DD-RSH-CAM with spin-orbit coupling run on NaGaO2 (Pnma) finished: calculated energy band gap = 6.53 eV
G0W0 from r2SCAN (with r2SCAN's spin-orbit coupling added) run on NbTe₂I₂ (P1̄) finished: calculated direct QP gap (G₀W₀+SOC) = 1.22 eV, calculated Eg,dir − Eg (G0W0+SOC) = 0.05 eV